1. MgTiVB2N2 (R3m, rhombohedral): DFT (r2SCAN) shear modulus 187 GPa, Young's modulus 443 GPa
2. PbSnO3 (R-3): r2SCAN+rVV10 shear modulus 28 GPa, Young's modulus 71 GPa
3. Sc2Be4C5 (C2/m, monoclinic): DFT (r2SCAN) shear modulus 122 GPa, Young's modulus 283 GPa
4. Co2Pt (Cmcm, orthorhombic): DFT (r2SCAN) shear modulus 93 GPa, Young's modulus 246 GPa
5. MgHf3S6 (C2/m, monoclinic): r2SCAN+rVV10 shear modulus 52 GPa, Young's modulus 128 GPa
6. perovskite SrHfS3 (Pnma, orthorhombic): r2SCAN+rVV10 shear modulus 44 GPa, Young's modulus 111 GPa
7. Al2WSiON4 (P63mc, hexagonal): r2SCAN+rVV10 shear modulus 106 GPa, Young's modulus 260 GPa
8. Sc2Ni20ZnB6 (Fm-3m, cubic): DFT (r2SCAN) shear modulus 95 GPa, Young's modulus 251 GPa
9. Cd4TeSeS2 (I-42m): r2SCAN+rVV10 shear modulus 15 GPa, Young's modulus 40 GPa
10. DyYO2S (P3m1, trigonal): DFT (r2SCAN) shear modulus 72 GPa, Young's modulus 182 GPa
11. Mg2SnO4 (Pbam, orthorhombic): DFT (r2SCAN) shear modulus 90 GPa, Young's modulus 225 GPa
12. Pt2Ag2Be (P63/mmc): DFT (r2SCAN) shear modulus 46 GPa, Young's modulus 126 GPa
13. Ta5Ga3C (P63/mcm): DFT (r2SCAN) shear modulus 135 GPa, Young's modulus 333 GPa
14. RbKNaAlH2F4 (P42/mmc): r2SCAN+rVV10 shear modulus 30 GPa, Young's modulus 74 GPa
15. K2MnV2O7 (P42/mnm, tetragonal): r2SCAN+rVV10 shear modulus 16 GPa, Young's modulus 42 GPa
16. VO2 (Pbca, orthorhombic): r2SCAN+U shear modulus 96 GPa